r²SCAN+rVV10 run on NF3 (P63mc), (10-10) surface finished: surface formation energy = 0.08 J/m²
Boltzmann equation in PET-OMat, on a structure that the potential relaxed and DFT didn't run on Mg2VO3 (P-3m1), temperature: 300 finished: fractional contribution of the wave-like channel to κph at room temperature from the BTE using a machine-learning potential (MLP) = 1.61 %, relative contribution of four-phonon processes to the scattering of heat-carrying modes at room temperature, from the Boltzmann transport equation with a machine-learned potential = 11.1 %, Λ50 at room temperature (phonon BTE, MLIP) = 18.0 nm, 300 K lattice thermal conductivity (LTC) along a from the Peierls–Boltzmann equation using a machine-learned potential = 22.22 W/m·K, lattice thermal conductivity along the b axis at room temperature from the Boltzmann transport equation with a machine-learning potential = 22.22 W/m·K, lattice thermal conductivity along the c axis at room temperature (BTE, MLIP) = 17.78 W/m·K
r2SCAN meta-GGA run on SnZrO₄ (Pmmm), (111) surface finished: surface formation energy = 1.54 J/m²
HSE06 hybrid DFT run on Al₃Ga₅Zn₄O₁₆ (R3m) finished: calculated energy band gap = 4.13 eV